First-principles data

Crystal; Symmetry; Case; Method; Remark; Result
Ba₂ZrTiO₆; P4mm, No. 99; neutral oxygen vacancy (next to 2 Zr), 30 atoms per supercell; DFT-PBE; doubtful; "total magnetization of the cell 0.323 μB; highest spin magnetic moment among all atomic sites 0.026 μB"
KHgAs; P6₃/mmc, No. 194; substitutional tin impurity at the arsenic site, dopant: Sn, 5.56%; DFT (LDA); doubtful; "total magnetization of the cell 0.000 μB; highest spin magnetic moment among all atomic sites 0.000 μB"
BaSrTi₂O₆; P4mm, No. 99; substitutional vanadium impurity at the titanium site (6-fold site), 1 out of 6; AM05; doubtful: the moment doesn't fit the electron count, so bands are partly filled on this k-mesh; "total magnetization of the cell 0.875 μB; highest spin magnetic moment among all atomic sites 0.686 μB"
TiV₂MoO₁₀; P4mm, No. 99; substitutional chlorine impurity at the oxygen site (next to 1 V), dopant: Cl, 10%; PBEsol+U; -; "total magnetization of the cell 1 μB; highest spin magnetic moment among all atomic sites 0.829 μB"
Si₆CN₇; Pm, No. 6; two solute atoms near each other; DFT-r2SCAN; -; "total magnetization of the cell 2 μB; highest spin magnetic moment among all atomic sites 0.418 μB"
CdZn₄Se₅; Cm, No. 8; substitutional iodine impurity at the selenium site (site 5 of 5), 1 out of 15; DFT-r2SCAN; doubtful: the moment doesn't fit the electron count, so bands are partly filled on this k-mesh; "total magnetization of the cell 0.556 μB; highest spin magnetic moment among all atomic sites 0.023 μB"
CaCrF₄; I4/mcm, No. 140; substitutional hydrogen impurity at the fluorine site, 1 out of 16; DFT (LDA); -; "total magnetization of the cell 16 μB; highest spin magnetic moment among all atomic sites 4.048 μB"
PbSn₃O₈; Cmmm, No. 65; neutral tin vacancy (site 2 of 2), 24 atoms per supercell; DFT-r2SCAN; -; "total magnetization of the cell 4 μB; highest spin magnetic moment among all atomic sites 0.589 μB"
WO₃; P4/mmm, No. 123; neutral tungsten self-interstitial, -0.5% biaxial strain in the (001) plane, 32-atom supercell; DFT-PBEsol; doubtful; total magnetization of the cell 2.049 μB
AgSbBr4; P2/m; neutral Ag interstitial, 24-atom cell; PBE+D3(BJ); doubtful: the moment doesn't fit the electron count, so bands are partly filled on this k-mesh; "total magnetization of the cell 0.628 μB; highest spin magnetic moment among all atomic sites 0.073 μB"
MgFeF₄; Cmmm, No. 65; neutral magnesium vacancy, 24 atoms per supercell; DFT-PBE; -; "total magnetization of the cell 18 μB; highest spin magnetic moment among all atomic sites 3.985 μB"
ZnCd₃O₄; P4̄3m, No. 215; neutral zinc vacancy, 32 atoms per supercell; HSE06+D3(BJ)-ATM; doubtful; total magnetization of the cell 2 μB
MgGeBr₆; -; substitutional iron impurity at the germanium site in a sheet, 1 out of 4; revPBE; -; "total magnetization of the cell 4 μB; highest spin magnetic moment among all atomic sites 3.417 μB"
Cd₂Zn₃S₃Se₂; Cm, No. 8; substitutional arsenic impurity at the sulfur site (next to 4 Zn), 1 out of 9; DFT (LDA); doubtful; "total magnetization of the cell 0.009 μB; highest spin magnetic moment among all atomic sites 0.002 μB"
CdZnTe₂; P3m1, No. 156; substitutional copper impurity at the zinc site (site 3 of 3), 1 out of 9; DFT-PBE; doubtful; "total magnetization of the cell 0.319 μB; highest spin magnetic moment among all atomic sites 0.060 μB"
FeSi-type OsSi; P2₁3, No. 198; neutral silicon-on-osmium antisite, 32 atoms per supercell; DFT-PBEsol; doubtful: the moment doesn't fit the electron count, so bands are partly filled on this k-mesh; "total magnetization of the cell 0.763 μB; highest spin magnetic moment among all atomic sites 0.057 μB"